| formula | case | theory | remark | IAO-derived net atomic charge q(Ga) in the ground state [e] |
|---|---|---|---|---|
| SiO2/GaN (polar faces) | Ga atom (bonded to 1 H at 1.54 Å and 3 N at 1.96 to 2.01 Å; bonded to the added H; 0.6 Å into the GaN from the interface at the Ga face (0001) of GaN) at an O vacancy with added H (charge -1; 0.9 Å into the amorphous SiO2 from the interface at the Ga face (0001) of GaN) in a stack | hybrid DFT (HSE06) | one small model of the interface; atoms move off their sites | 0.64 |